{"formula": "elemental iron", "sg": "Im-3m, cubic", "case": "cleavage through a sheet of Sn on Fe sites in the (110) plane, Sn areal density 4.55 nm⁻², i.e. 1 per 4 in-plane primitive cells, uncharged cell, interlayer spacing 1.97 Å at the cut", "xc": "DFT (PBEsol)", "remark": "this method missed its lab check", "change in relaxed ideal work of fracture per Sn atom (energy at the new surface minus that in the bulk, negative if embrittling) [eV]": -2.54, "relative change in relaxed cleavage energy compared with the pristine crystal [%]": -31.4}